Calculated properties

At the DFT-PBEsol level, TaFeGa$_5$ [No. 123] (-2.25% biaxial strain parallel to (001)) (remark: doubtful: the k-mesh, or the interpolation on it, may be too coarse) shows a density of states within about 0.2 eV of the Fermi level of 0.446 states/eV per atom.